Simulation summary

According to optB88-vdW on rev-vdW-DF2 geometries, an ordered monolayer of the amine C6H7N (R-NH2 → RNH2*, R = phenyl) on unmodified copper (100) (packing density 3.94 molecules/nm², 2 per supercell) (remark: not checked against measurements; noisy by about 0.05 eV) has a work function of the uncoated surface of 4.83 eV.
At the optB88-vdW on rev-vdW-DF2 geometries level, an ordered monolayer of the amine C8H19N (R-NH2 → RNH2*, R = octyl) on bare Ni(111) (5.5 molecules per nm², 2 per cell) (remark: not checked against measurements; noisy by about 0.05 eV) shows a work function of the uncoated surface of 5.39 eV.
At the optB88-vdW on rev-vdW-DF2 geometries level, an ordered monolayer of the phosphonic acid C10H6F17O3P (R-PO(OH)2 → RPO3* + H2, R = 1H,1H,2H,2H-perfluorodecyl) on unmodified gold (111) (packing density 2.29 molecules/nm², 1 per supercell) (remark: not checked against measurements; noisy by about 0.05 eV; without the herringbone reconstruction) shows a work function of the uncoated surface of 5.50 eV.
According to r2SCAN+rVV10 on rev-vdW-DF2 geometries, an ordered monolayer of C6H6O (R-OH → RO* + ½ H2, R = phenyl) on bare TiN(100) (3.2 molecules per nm², 2 per cell) (remark: not checked against measurements) has a work function of the uncoated surface of 2.79 eV.
At the r2SCAN+rVV10 on rev-vdW-DF2 geometries level, an ordered monolayer of the carboxylic acid C12H24O2 (R-COOH → RCOO* + ½ H2, R = undecyl) on unmodified iridium (111) (packing density 5.24 molecules/nm², 1 per supercell) (remark: not checked against measurements) shows a work function of the uncoated surface of 5.64 eV.
At the r2SCAN+rVV10 on rev-vdW-DF2 geometries level, an ordered monolayer of the amine C12H27N (R-NH2 → RNH2*, R = dodecyl) on theta-TaN(0001) terminated by Ta (packing density 3.84 molecules/nm², 2 per supercell) (remark: not checked against measurements) shows a work function of the uncoated surface of 5.24 eV.
According to optB88-vdW on rev-vdW-DF2 geometries, an ordered monolayer of the sulfonic acid C4H10O3S (R-SO3H → RSO3* + ½ H2, R = butyl) on clean NiAl(110) surface (packing density 3.46 molecules/nm², 2 per supercell) (remark: not checked against measurements; noisy by about 0.05 eV) has a work function of the uncoated surface of 4.89 eV.
At the r2SCAN+rVV10 on rev-vdW-DF2 geometries level, an ordered monolayer of the alcohol C18H38O (R-OH → RO* + ½ H2, R = octadecyl) on unmodified aluminum (111) (packing density 4.84 molecules/nm², 1 per supercell) (remark: not checked against measurements) shows a work function of the uncoated surface of 4.21 eV.
According to optB88-vdW on rev-vdW-DF2 geometries, an ordered monolayer of the carboxylic acid C9H18O2 (R-COOH → RCOO* + ½ H2, R = octyl) on unmodified titanium (0001) (packing density 5.39 molecules/nm², 2 per supercell) (remark: not checked against measurements; r2SCAN+rVV10's magnetism here may be an artefact; noisy by about 0.05 eV) has a work function of the uncoated surface of 4.58 eV.
According to optB88-vdW on rev-vdW-DF2 geometries, an ordered monolayer of the amine C18H39N (R-NH2 → RNH2*, R = octadecyl) on unmodified rhenium (0001) (packing density 5.08 molecules/nm², 1 per supercell) (remark: not checked against measurements; noisy by about 0.05 eV) has a work function of the uncoated surface of 5.25 eV.
At the BEEF-vdW on rev-vdW-DF2 geometries level, an ordered monolayer of the carboxylic acid C7H6O2 (R-COOH → RCOO* + ½ H2, R = phenyl) on bare RuAl(110) (3.19 molecules per nm², 2 per cell) (remark: not checked against measurements; r2SCAN+rVV10's magnetism here may be an artefact) shows a work function of the uncoated surface of 4.91 eV.
According to BEEF-vdW on rev-vdW-DF2 geometries, an ordered monolayer of the sulfonic acid C4H10O3S (R-SO3H → RSO3* + H*, R = butyl, H* on a surface anion) on clean RuO2(110) surface (packing density 2.55 molecules/nm², 1 per supercell) (remark: not checked against measurements; r2SCAN+rVV10's magnetism here may be an artefact) has a work function of the uncoated surface of 5.78 eV.